We ran GFN1-xTB (tight binding) on cubic AsGa₄P₃ (P4̄3m) and found that its incompressibility is 67 GPa.

When monoclinic MoTe₄W (Cm) is calculated with r²SCAN+rVV10, the formation energy is -0.2 eV per atom.

We ran MACE-MPA-0 (machine-learned potential) on α-OSn (P4/nmm) (remark: doubtful: it includes the strain energy of another functional's geometry) and found that its formation energy is -1.4 eV per atom. Experiment gives it a formation enthalpy of -286 kJ/mol (tetragonal).

We ran PBEsol on a (110)-oriented orthorhombic B₄CoMn surface (Pmm2) (4.7 Å film) and found that its E_vac − E_F is 5.2 eV.